DFT results

Formula  Case  Theory  Remark  Parent-crystal ΔE vs. bulk monoclinic (P21/c) [meV per cation]
Pca2_1 ZrO2 (101) slab in vacuum (8 cation layers)  c-axis polarization, 2 H2O added to each side of the slab, in-plane cell area 37 Å²  one-shot HSE06 on r²SCAN+rVV10 orbitals and geometries  not checked against measurements  62.4
a free-standing (101) film of 5 cation layers cut from tetragonal (P42/nmc) HfO2  indexed on a 3.6 × 3.6 × 5.2 Å cell, with 4 H2O taken up on each face per 45 Å² cell  r²SCAN+rVV10  not checked against measurements  127.8
a free-standing (101) film of 5 cation layers cut from tetragonal (P42/nmc) Hf0.5Zr0.5O2  indexed on a 3.6 × 3.6 × 5.2 Å cell, Hf and Zr in alternate planes, with 1 × (3 O replaced by 2 N) on each face per 45 Å² cell  r²SCAN on r²SCAN+rVV10 geometries  not checked against measurements  114.1